* monoclinic Ag2CdSnTe3S (Cm), (010) surface plane, terminated by Ag over 2 Te, from the bulk band edges: r²SCAN+rVV10 ionization potential 5.39 eV
* cubic La3Au3Bi4 (I-43d), (110) surface plane, terminated by half a layer of Bi over LaAu, from the bulk band edges: HSE06 ionization potential 4.56 eV
* trigonal NiIrF6 (P-31c), (10-10) surface plane, terminated by NiF4 over Ir2F4, from the bulk band edges: r2SCAN ionization potential 6.77 eV
* stibnite Sb2S3 (Pnma), (201) surface plane, terminated by 2 Sb over 2 S, 2 S, S (out of SbS), Sb (out of SbS), Sb, half a layer of S and 2 S, from the bulk band edges: HSE06 ionization potential 5.96 eV
* Sr6NbO8 (Fm-3m), (110) surface, ending in half a plane of Sr over 2 O, from the bulk band edges: r2SCAN ionization potential 2.32 eV
* cubic Ru2CrGe (Fm-3m), (111) surface plane, terminated by half a layer of Ru over Ge, from the bulk band edges: r2SCAN ionization potential 3.91 eV
* orthorhombic CaLaFe2O6 (Pmn21), (001) surface plane, terminated by 2 O over O, from the bulk band edges: r2SCAN ionization potential 5.21 eV
* triclinic V2P4S13 (P-1), (10-1) surface plane, terminated by 7 S over 2 S, from the bulk band edges: r²SCAN+rVV10 ionization potential 5.76 eV
* monoclinic Cu2HgSiTeS3 (Cm), (010) surface plane, terminated by CuS over HgSiTeS, from the bulk band edges: HSE06 ionization potential 5.97 eV
* monoclinic Sr2PtHfO6 (P21/c), (10-1) surface plane, terminated by 2 O over O, from the bulk band edges: r2SCAN ionization potential 5.41 eV
* trigonal Ba3MnSn2O9 (P-3m1), (10-10) surface plane, terminated by half a layer of O over BaMnO, from the bulk band edges: HSE06 ionization potential 6.78 eV
* CaIn2P2 (P63/mmc), (0001) surface, ending in In over P, from the bulk band edges: r2SCAN ionization potential 4.35 eV